Calculated properties

Task: estimate the DFT (PBEsol) result for the (110) surface of ThCoGa4 (space group Cmcm) (4.0 Å film).
Answer: surface formation energy 1.4 J/m^2

Task: estimate the DFT (PBEsol) result for a (101̄0) slab of α-NaS (11.1 Å slab) (remark: doubtful: it includes the strain energy of another functional's geometry).
Answer: surface formation energy 0.5 J/m^2